DFT results

formula, symmetry, system, functional, remark, result
w-AlN:Dy with Dy at 16.7% of cation sites, -, "stress-free, Al40Dy8N48 SQS supercell, one configuration", DFT (r2SCAN), -, piezoelectrically stiffened longitudinal sound velocity along the c axis 8.39 km/s
bare Mo(110) surface, -, "reaction MoO2(acac)2 → MoO(acac)2* + O* (MoO2(acac)2 = bis(acetylacetonato)dioxomolybdenum) at a full inhibitor layer of acetic acid (bound by AcOH → C2H3O* + O* + ½ H2; 3.9 per nm²), 1.54 nm² supercell", r2SCAN+rVV10, not checked against measurements; other bonds change too, "reaction energy with the products still adsorbed, referenced to the separated reactants -3.43 eV"
gas-phase electron-impact dissociative ionization GaClI + e⁻ → I⁺ + GaCl + 2e⁻, -, -, r2SCAN-D4//ωB97X-D3(BJ), not checked against measurements, thermodynamic threshold (T = 0 K) 11.51 eV
"polar orthorhombic (Pca21) Hf0.5Zr0.5O2 with Al on 6.25% of the cation sites, Ce on 3.12% of the cation sites and compensating vacancies on 1.56% of the O sites", -, "stress-free, one quasi-random Zr15Hf14Al2CeO63 cell, single domain, axis 1 the long one and 3 along the polarization as counted from fluorite", r2SCAN+rVV10, not checked against measurements, elastic constant C11 346 GPa; elastic constant C22 383 GPa; elastic constant C33 369 GPa; elastic constant C23 129 GPa; elastic constant C13 108 GPa; elastic constant C12 140 GPa
interstitial H in amorphous InGaZnO4 (cooled at 270 K/ps), -, 168-atom sample no. 7, DFT (r2SCAN), a learned potential made the glass; not checked against measurements; the RPA puts such levels lower in energy, depth of the (+1/-1) level below the conduction band edge with each charge state at its most stable site and only the hydride counted at -1 -1.00 eV; EC − ε(+1/-1) with each charge state at its lowest-energy site -0.87 eV
SrAu2In2, Pnma, "geometry optimized at the r²SCAN level, axis convention b < a < c", HSE06 + Boltzmann transport with a constant relaxation time, the same calculation in r2SCAN missed its lab check on Hall coefficients for a constant mean free path, "ordinary low-field Hall coefficient RH for B ∥ a at 295 K (negative for electrons) 1.37 ×10⁻¹⁰ m³/C; ordinary RH (B ∥ b, B → 0, 295 K) -2.60 ×10⁻¹⁰ m³/C; 295 K low-field ordinary Hall coefficient (B along c, electrons negative, holes positive) 2.83 ×10⁻¹⁰ m³/C; ordinary RH at 295 K (low-field limit, directional average, negative if electron-like) 0.535 ×10⁻¹⁰ m³/C"
bare Cu2O(111) surface, -, "ordered monolayer of C6H6O (R-OH → RO* + H*, R = phenyl, H* on a surface anion), molecules packed at 3.23 per nm², 1 to a cell", rev-vdW-DF2, a non-stoichiometric surface may be more stable; includes a rearrangement of the surface, average number of bonds formed with the substrate 1 per molecule; O_ads–Cu_surf bond distance 1.83 Å
bilayer of WSSe (Se-W-S from the bottom) on WSSe (S-W-Se from the bottom) in AbA CbC stacking, -, "stacking sequence read from the bottom up, capital letters denote anions", optB86b-vdW, not checked against measurements, interlayer C-mode frequency (rigid-layer approximation) 9.0 cm^-1; out-of-plane rigid-layer mode frequency 24.5 cm^-1
bond scission in TiCl4* yielding TiCl3* + Cl* on Si-terminated TiSi(210) (axes chosen so that b < c < a), -, -, harmonic transition-state theory on rev-vdW-DF2, this method missed its lab check on barriers, "log10 of the forward rate constant in s⁻¹ at 200 °C 9.7; log10 of the forward rate constant in s⁻¹ at 300 °C 10.2; log10 of the forward rate constant in s⁻¹ at 400 °C 10.6; log10(k_rev/s⁻¹) at 300 °C, per site at unit coverages 8.3; log10 of the reaction probability per gas-surface collision at 300 °C 0.0"
"aqueous conversion of [Ca(H2O)9]²⁺ (tricapped trigonal prismatic, singlet) to [Ca(H2O)8]²⁺ (square antiprismatic, singlet)", -, equation balanced using liquid H2O, r2SCAN-D4/SMD//B3LYP-D4 with no outer waters, not checked against measurements, Gibbs energy change under standard-state conditions at 25 °C -16.7 kJ/mol
clean Si(001)-2×1, -, "band of the Si-Si stretch of SiH3 bonded to Si (one mode per cell) at the reacting site after the step Si2H6(g) → Si2H5* + H* (at the two atoms of one dimer (bare Si and bare C)), 2.4 nm² cell", r2SCAN+rVV10, the product may have lower forms, d_avg of the bonds involved in the stretching mode 2.347 Å; Cartesian interatomic force constant along the bond 9.5 eV/Å²; portion of the band attributable to the stated motion 64 %
gaseous Co(iPr-amd)2, -, "10 Pa in 100 Pa of N2, iPr-amd: N,N'-diisopropylacetamidinate", unimolecular rate theory on r2SCAN-D4//PBE0-D3(BJ), the same calculation in ωB97M-V missed its lab check on main-group rates, log10(k_tot/s⁻¹) for one-step unimolecular decomposition at 100 °C -13.0; log10(k_tot/s⁻¹) for one-step unimolecular decomposition at 200 °C -5.7; log10(k_tot/s⁻¹) for one-step unimolecular decomposition at 300 °C -0.9; log10(k_tot/s⁻¹) for one-step unimolecular decomposition at 400 °C 1.3; T_dec (total one-step unimolecular decomposition rate = 0.01 s⁻¹) 275 °C
180° polarization domain wall on (21-30) in wurtzite-structure GaP, -, "IDB* structure, kink-kink separation 2.5 cells, kink-mediated wall motion using the existing kinks", r2SCAN+rVV10, -, mean Ga bond length in the bulk-like region of a domain 2.354 Å; d_mean(Ga) at the domain wall 2.349 Å; mean bond length lav of Ga at the top of the barrier to domain-wall motion 2.344 Å
α-cristobalite SiO2(101) with a single-silanol density of 4.9 nm⁻², -, "reaction O-SiH2I* + NH2 → O-SiHI* + NH3 (hydrogen abstraction by a radical; following O-H* + SiH2I2 → O-SiH2I* + HI; the grafted Si is bonded to one O of the surface), 1.63 nm² supercell", rev-vdW-DF2//r2SCAN+rVV10, not checked against measurements; no other adsorption site was searched, reactant adsorption energy (negative if bound) -0.60 eV
reaction Pt(CH3)(Cp)* → Pt(Cp)* + CH3* on Si-terminated PtSi(011) (axes b < a < c), -, -, harmonic transition-state theory on RPBE//rev-vdW-DF2, the saddle is mainly another motion than the bond's breaking, "log10(k_rev/s⁻¹) at 300 °C, per site at unit coverages -1.0"
NBN(ads) → BN(ads) + N(ads) on the Ir(211) surface, -, -, harmonic transition-state theory on optB88-vdW//rev-vdW-DF2, "the same calculation in rev-vdW-DF2 missed its lab check on barriers; the barrier may be too low, as DFT didn't follow the whole path", "log10 of the forward rate constant in s⁻¹ at 200 °C 6.7; log10 of the forward rate constant in s⁻¹ at 300 °C 7.8; log10 of the forward rate constant in s⁻¹ at 400 °C 8.6; log10(k_rev/s⁻¹) at 300 °C, per site at unit coverages -1.4"